Formula	Symmetry	Functional	Remark	Result
Ni2Sr2KO6	C2/c	r2SCAN+U	-	cell volume per atom 12.8 Å³ per atom
Nb15MnO11	P4/mmm	DFT-r2SCAN	-	modulus of rigidity 105 GPa; Young's modulus E 272 GPa
NaMnScO3	R3m	r2SCAN+U	-	ρ 3.91 g/cm^3; decomposition energy ΔE_d (compound minus competing phases) 17 meV atom⁻¹
BeY2O4	P21/c	DFT-HSE06	-	calculated bandgap 6.13 eV
HfMn3SrN5	C2/c	DFT-r2SCAN	-	calculated minimum direct band gap 0.77 eV
MgNaPS4	I-4	AFQMC on cohesion (against r2SCAN+rVV10)	-	AFQMC correction to the cohesive energy -0.05 eV/atom
magnesium scandium sulfide (MgSc2S4)	C2/m	DFT-PBEsol	-	formation energy from the elements -1.81 eV/atom
Ga2Si	P2/c	DFT-r2SCAN	-	ρ 4.72 g/cm^3; decomposition energy ΔE_d (compound minus competing phases) 22 meV atom⁻¹; E_coh per atom 3.43 eV/atom; total DOS at the Fermi energy 0.11 per eV per atom
Fe23Cd7O40	P1	r2SCAN+U	-	formation energy from the elements -1.59 eV/atom
MnCuLa2O5	P-6m2	r2SCAN+U	the magnetic order is undecided	maximum magnetic moment on an individual atom 3.31 Bohr magnetons; magnetization 0.32 T; unsigned degree of spin polarisation at E_F 97 %; ferromagnetic stabilization energy relative to the lowest competing magnetic order 0.0 meV per magnetic atom
Ti2CoTe5	P21/m	r2SCAN+rVV10	the magnetic order is undecided	maximum magnetic moment on an individual atom 1.88 Bohr magnetons; magnetization 0.00 T; unsigned degree of spin polarisation at E_F 0.00 %; ferromagnetic stabilization energy relative to the lowest competing magnetic order -3 meV per magnetic atom
ZrNi2O4	P2/c	r2SCAN+U	-	formation energy from the elements -2.31 eV/atom
Ti2Hf5B2	Pmma	DFT-r2SCAN	-	ρ 10.79 g/cm^3; decomposition energy ΔE_d (compound minus competing phases) 33 meV atom⁻¹; E_coh per atom 6.31 eV/atom; total DOS at the Fermi energy 0.50 per eV per atom
CrB5	P-6m2	DFT-r2SCAN	-	ρ 3.86 g/cm^3; decomposition energy ΔE_d (compound minus competing phases) 84 meV atom⁻¹; E_coh per atom 5.88 eV/atom; total DOS at the Fermi energy 0.08 per eV per atom
Ni3GeS5	R-3m	r2SCAN+rVV10	the magnetic order is undecided	magnetic moment 0.00 μB per atom
TiSe5(041) surface	Cmcm	r2SCAN+rVV10	-	surface energy 0.25 J/m²